r2SCAN gives Co at the Σ19 (331)[1-10] symmetric tilt grain boundary in fcc Cu (0.9 solute atoms per nm²) (remark: this method missed its lab check; the solute's site lies off the boundary plane) a segregation energy at the most stable site, relative to the most stable site in bulk Cu (negative = bound) of 0.00 eV.